Compound & Space group & System & Theory & Remark & Atomic volume [Å³/atom] \\
\hline
ZnCoO₂ & No. 47 & - & PET-OMat-S (machine-learned potential) & doubtful & 10.1 \\
Pb₂ScTaO₆ & No. 25 & - & SCAN+rVV10 & - & 13.6 \\
PdCu₅P & No. 123 & - & revTPSS & - & 12.6 \\
Mg₅ZnSe₃Te₃ & No. 156 & ε_biax = -1.5% in the (112̄0) plane & HSE06 & - & 28.7 \\